At the r2SCAN+rVV10 level, tetragonal PdBi4 (P4/nbm) shows a PDOS(EF) of palladium 4d orbitals per eV per atom of Pd of 0.21, a PDOS(EF) of bismuth 6s orbitals per eV per atom of Bi of 0.041 and a PDOS(EF) of bismuth 6p orbitals per eV per atom of Bi of 0.42.

According to r²SCAN, PtZnSn (F-43m) has a PDOS(EF) of platinum 5d orbitals per eV per atom of Pt of 0.23, a PDOS(EF) of zinc 3d orbitals per eV per atom of Zn of 0.011, a PDOS(EF) of tin 5s orbitals per eV per atom of Sn of 0.072 and a PDOS(EF) of tin 5p orbitals per eV per atom of Sn of 0.53.

According to r²SCAN, TaNi4Al3 (R-3m) has a PDOS(EF) of tantalum 5d orbitals per eV per atom of Ta of 0.95, a PDOS(EF) of nickel 3d orbitals per eV per atom of Ni of 0.49 and a PDOS(EF) of aluminum 3p orbitals per eV per atom of Al of 0.23.

According to r²SCAN, TiAgZn6 (Amm2) has a PDOS(EF) of titanium 3d orbitals per eV per atom of Ti of 1.54, a PDOS(EF) of silver 4d orbitals per eV per atom of Ag of 0.049 and a PDOS(EF) of zinc 3d orbitals per eV per atom of Zn of 0.009.